Computed values

bare m-HfO2(-111) surface, surface O atom (bonded to 2 Hf, and to Zr of the adsorbate; 0.1 Å above the adsorbate-free surface's top heavy atom) beside intact adsorbed Zr(NMe2)4, adsorbed at a surface density of 0.76 × 10¹⁴ per cm²
functional: r²SCAN ΔSCF on r²SCAN+rVV10 geometries
remark: its lab check passed, but had no case like this
O 1s BE (vs. E_vac of the adsorbate-free surface, one-point calibration to experiment): 534.78 eV
O 1s binding energy shift relative to the substrate peak: -0.71 eV
initial-state contribution to the O 1s core-level shift relative to the substrate peak: -0.68 eV
final-state contribution to the O 1s core-level shift relative to the substrate peak: -0.03 eV

clean β-Ga2O3(010) slab, surface O atom (bonded to Ga, and to Ta of the adsorbate; level with the adsorbate-free surface's top heavy atom) beside reacted TaCl5 (split into Cl4Ta (on Ga and O) and Cl (on Ga)), adsorbed at a surface density of 0.73 × 10¹⁴ per cm²
functional: HSE06 ΔSCF on r²SCAN+rVV10 geometries
remark: its lab check passed, but had no case like this; the surface is metastable, as it has a lower form; other products may be lower
O 1s BE (vs. E_vac of the adsorbate-free surface, one-point calibration to experiment): 536.52 eV
O 1s binding energy shift relative to the substrate peak: 0.22 eV

fluorinated wurtzite ZnO(10-10) slab, 11.9 F per nm², O atom (bonded to H and C; donating an H bond to O) of intact adsorbed hexafluoroacetylacetone (enol), adsorbed at a surface density of 0.75 × 10¹⁴ per cm²
functional: HSE06 ΔSCF on r²SCAN+rVV10 geometries
remark: its lab check passed, but had no case like this; the surface is metastable, as it has a lower form; at best metastable, as a reacted form is lower; a bond of the surface opens; less sure, as electrons probably drifted into a level that the hole pulls down
O 1s BE (vs. E_vac of the adsorbate-free surface, one-point calibration to experiment): 541.05 eV
O 1s binding energy shift relative to the substrate peak: 3.81 eV

hydroxylated α-Al2O3(0001) slab carrying 15.3 bridging OH groups per square nanometer of surface, surface O atom (bonded to H and 2 Al, and to Al of the adsorbate; donating 2 H bonds to O; level with the adsorbate-free surface's top heavy atom; one of 2 alike) beside the adsorbed product of the step O-AlMe(OiPr)* + O3 → O-Al(OiPr)(OOOMe)* (earlier: AlMe2(OiPr) monomer binds at O-H and loses Me as CH4), adsorbed at a surface density of 0.73 × 10¹⁴ per cm²
functional: HSE06 ΔSCF on r²SCAN+rVV10 geometries
remark: its lab check passed, but had no case like this; the product may have lower forms
O 1s BE (vs. E_vac of the adsorbate-free surface, one-point calibration to experiment): 536.00 eV
O 1s binding energy shift relative to the substrate peak: 1.84 eV

SiO2 (amorphous, 4.1 surface OH per nm²), surface O atom (bonded to Si, and to Si of the adsorbate; 0.4 Å below the adsorbate-free surface's top heavy atom) beside the adsorbed product of the step O-SiHMe(OEt)* + H2O → O-SiHMe(OH)* + EtOH (earlier: SiHMe(OEt)2 binds at O-H and loses OEt as EtOH), adsorbed at a surface density of 0.69 × 10¹⁴ per cm²
functional: HSE06 ΔSCF on r²SCAN+rVV10 geometries
remark: its lab check passed, but had no case like this; one small patch, and a learned potential made the glass; the surface is metastable, as it has a lower form; the product may have lower forms
O 1s BE (vs. E_vac of the adsorbate-free surface, one-point calibration to experiment): 537.92 eV
O 1s binding energy shift relative to the substrate peak: -0.25 eV

hydroxyl-terminated hexagonal La2O3(0001) with a surface OH density of 10.0 nm⁻², surface O atom (bonded to H and 3 La, and to Mo of the adsorbate; donating an H bond to Cl; 0.1 Å below the adsorbate-free surface's top heavy atom) beside intact adsorbed MoO2Cl2, adsorbed at a surface density of 0.83 × 10¹⁴ per cm²
functional: r²SCAN ΔSCF on r²SCAN+rVV10 geometries
remark: its lab check passed, but had no case like this; one of several forms of this termination; the surface is metastable, as it has a lower form; partly dissociated, with a bond stretched by over 18%; a bond of the surface opens; a little less sure, as it converged slowly
O 1s BE (vs. E_vac of the adsorbate-free surface, one-point calibration to experiment): 534.54 eV

hydroxylated (001) face of anatase-phase TiO2 bearing 4.7 terminal OH groups per square nanometer, surface O atom (bonded to Ti, and to Zr of the adsorbate; accepting an H bond from O; 0.1 Å above the adsorbate-free surface's top heavy atom) beside reacted ZrCp(NMe2)3 (turned into C11H24N3Zr (with H from the slab, on O)), adsorbed at a surface density of 0.78 × 10¹⁴ per cm²
functional: r²SCAN ΔSCF on r²SCAN+rVV10 geometries
remark: its lab check passed, but had no case like this; the real surface's full reconstruction is left out; other products may be lower
O 1s BE (vs. E_vac of the adsorbate-free surface, one-point calibration to experiment): 535.18 eV
O 1s binding energy shift relative to the substrate peak: -0.47 eV
initial-state contribution to the O 1s core-level shift relative to the substrate peak: -0.66 eV
final-state contribution to the O 1s core-level shift relative to the substrate peak: 0.19 eV

InGaZnO4 (amorphous, 6.9 surface OH per nm²), surface O atom (bonded to Zn and Ga, and to Ta of the adsorbate; 0.6 Å below the adsorbate-free surface's top heavy atom) beside the adsorbed product of the step O-H* + Ta(NtBu)(NEt2)3 → O-Ta(NtBu)(NEt2)2* + HNEt2, adsorbed at a surface density of 0.86 × 10¹⁴ per cm²
functional: PBEsol ΔSCF on r²SCAN+rVV10 geometries
remark: its lab check passed, but had no case like this; one small patch, and a learned potential made the glass; the surface is metastable, as it has a lower form; the product may have lower forms
O 1s BE (vs. E_vac of the adsorbate-free surface, one-point calibration to experiment): 534.68 eV
O 1s binding energy shift relative to the substrate peak: 0.04 eV